Computed values

La2SnTe (C2/c) | r2SCAN+rVV10 | C44: 16.6 GPa | C55: 17.2 GPa | C66: 58.7 GPa | C15: 0.5 GPa | C25: -0.8 GPa | C35: 1.1 GPa
NiPS4 (P-1) | r2SCAN+rVV10 | C24: 27.5 GPa | C25: -11.5 GPa | C26: -14.3 GPa | C34: 25.7 GPa | C35: -10.5 GPa | C36: -11.6 GPa
Ca6Sb2ON (Fm-3m) | r2SCAN meta-GGA | C11: 115 GPa | C12: 36.5 GPa | C44: 53.0 GPa
BaLa3Au4 (Pm) | r2SCAN meta-GGA | C44: 19.0 GPa | C55: 12.9 GPa | C66: 21.8 GPa | C15: -0.8 GPa | C25: 0.2 GPa | C35: 2.4 GPa
ScPdPtAg (Pmmm) | r2SCAN meta-GGA | C44: 81.2 GPa | C55: 60.9 GPa | C66: 94.1 GPa
Nb3SiN (Cmcm) | r2SCAN meta-GGA | C44: 99.1 GPa | C55: 145 GPa | C66: 163 GPa
Sc2HfIr3Ge3 (Amm2) | r2SCAN meta-GGA | C11: 305 GPa | C12: 106 GPa | C13: 125 GPa | C22: 328 GPa | C23: 133 GPa | C33: 335 GPa
InAsSe (Pnma) | r2SCAN+rVV10 | C44: 22.8 GPa | C55: 2.2 GPa | C66: 21.3 GPa
MnTe6O13 (R-3) | r2SCAN+U | C11: 97.6 GPa | C12: 20.2 GPa | C13: 12.8 GPa | C33: 92.9 GPa | C44: 22.2 GPa | C14: 0.0 GPa
Ta2SiTe4 (P2_1/c) | r2SCAN+rVV10 | C46: 2.4 GPa
Bi3InSe6 (P2_1/m) | r2SCAN+rVV10 | C46: 3.2 GPa
ZrSn2F8 (C2/m) | r2SCAN+rVV10 (remark: elastically unstable) | C44: 0.0 GPa | C55: 14.8 GPa | C66: -5.0 GPa | C15: -3.5 GPa | C25: 6.4 GPa | C35: 2.5 GPa